DFT results

When ordered Sn0.375Ge0.3125Si0.3125 (P3m1) is calculated with SOGGA, the volume per atom is 25.7 Å3/atom.

When In7NP6 (R3m) is calculated with r2SCAN meta-GGA, the ρ_calc is 4.915 g/cm^3, the average nearest-neighbour interatomic distance is 2.469 Å, the lattice constant a is 4.091 Å, the lattice constant c is 70.18 Å and the average distance from the In site to the atoms in its nearest-neighbour shell is 2.505 Å.

When CdRb2GeSe4 (I-4) (on the lattice of K2CdGeSe4) is calculated with evGW0@r2SCAN, the theoretical band gap is 3.35 eV.

We ran MACE-MPA-0 (machine-learned potential) on In2LaCsCl6 (R3) and found that its elastic stiffness constant C11 is 14.63 GPa, its elastic stiffness constant C12 is 17.37 GPa, its elastic stiffness constant C13 is 10.13 GPa, its elastic stiffness constant C33 is 13.54 GPa and its elastic stiffness constant C44 is 3.13 GPa.

We ran r2SCAN+rVV10 on HgGe2O5 (P-1) and found that its orientationally averaged effective hole mass (harmonic average) is 2.924 m₀.

When MgZn2SeTe2 (P3m1) is calculated with HSE06 hybrid DFT, the theoretical minimum direct energy gap is 1.546 eV.

Experimentally, unstrained PtS2 (P-3m1) has a band gap of 0.95 eV. When platinum(IV) sulfide (Pnnm) (on the lattice of NiS2) is calculated with HSE06 hybrid DFT, the theoretical band gap is 0.00 eV.

When lanthanum zirconate (Fd-3m) (+2% biaxial strain in the (001) plane, other dimensions held) is calculated with HISS, the theoretical band gap is 6.40 eV.

We ran r2SCAN+D3(BJ) on GaHgCl4 (P-1) and found that its theoretical band gap is 3.06 eV.

We ran DFT (PBEsol) on TiMoCo6 (I4/mmm) and found that its DOS within ~0.4 eV of E_F is 1.093 states/eV per atom.

When CaLaIrCo (Amm2) is calculated with DFT (PBEsol), the volume per atom is 22.9 Å3/atom.

When AlGaPt2Sr (I-4m2) is calculated with r2SCAN+rVV10 (remark: doubtful: it includes the strain energy of another functional's geometry), the heat of formation is -0.97 eV atom⁻¹.